DFT results

the gas-phase dissociative electron attachment e⁻ + Te(vinyl)Cl → Te(vinyl) + Cl⁻ was studied in B2GP-PLYP-D3(BJ)//ωB97X-D3(BJ) (remark: not checked against measurements), where its 0 K thermochemical threshold energy equals -0.96 eV.
gaseous Pb(OH) (name: hydroxolead) was studied in ωB97X-D3(BJ), where its Pb-O internuclear distance equals 2.086 Å.